Computed values

Nb9O21(PO4) [I-4], O vacancy, site 8g at 0.18 0.78 0.02 / HSE06 (remark: further charges may be stable; By its imaginary polar vibration the perfect crystal would distort at 0 K, and these numbers are for the undistorted form) / trap level E_t − E_v (2+/+): 3.69 eV / trap depth E_c − E_t (2+/+): 0.00 eV / trap level E_t − E_v (+/0): 3.69 eV / trap depth E_c − E_t (+/0): 0.00 eV
AlGaAg2O4 [P-3m1], Ag(Ga) defect / HSE06 / trap level E_t − E_v (+/0): 0.20 eV / trap depth E_c − E_t (+/0): 2.23 eV / trap level E_t − E_v (0/-): 1.51 eV / trap depth E_c − E_t (0/-): 0.91 eV